Computed values

Crystal; Symmetry; Functional; Remark; Pugh ratio (K/G); Longitudinal elastic wave velocity (v_l) [km s⁻¹]; Transverse sound velocity [km s⁻¹]; Mean sound speed [km s⁻¹]; θ_D [K]; κ_min [W/m-K]
MnAu3 intermetallic; Pmmn, orthorhombic; r²SCAN; metallic, and in good metals electrons carry most of the heat; 4.38; 3.35; 1.40; 1.59; 184; 0.52
Ti3Pd4In2 intermetallic; C2/m, monoclinic; r²SCAN; metallic, and in good metals electrons carry most of the heat; 4.63; 4.57; 1.87; 2.12; 248; 0.71
Ba3SrAg4 intermetallic; Pm, monoclinic; r²SCAN; metallic, and in good metals electrons carry most of the heat; 2.05; 2.73; 1.48; 1.65; 151; 0.30
AgTeO3; P21/c, monoclinic; r²SCAN; -; 3.51; 3.77; 1.71; 1.93; 240; 0.70
infinite-layer CaCuO2; -; r²SCAN; -; 1.83; 7.01; 3.94; 4.38; 576; 1.6
Y3MgNi14 intermetallic; R3m, rhombohedral; r²SCAN; metallic, and in good metals electrons carry most of the heat; 2.21; 5.65; 3.00; 3.35; 419; 1.1
(C2H10N2)(C4H2O4); P-1; r2SCAN+rVV10; -; 3.41; 5.02; 2.31; 2.60; 389; 1.4
DyMn2Ge2; I4/mmm; r²SCAN; metallic, and in good metals electrons carry most of the heat; 1.68; 4.48; 2.58; 2.87; 326; 0.78
Nb3Ru3Ir2 intermetallic; Pmmm, orthorhombic; r²SCAN; metallic, and in good metals electrons carry most of the heat; 2.58; 5.65; 2.86; 3.20; 384; 1.0
PbCu2SiS4; P3221, trigonal; r²SCAN; -; 2.25; 4.35; 2.30; 2.57; 281; 0.67
YBi2O4Te; P4/mmm, tetragonal; r²SCAN; metallic, and in good metals electrons carry most of the heat; 2.00; 3.81; 2.09; 2.33; 260; 0.63
neodymium tantalum oxide Nd3TaO7; C2221, orthorhombic; r²SCAN; -; 1.80; 5.70; 3.22; 3.58; 435; 1.1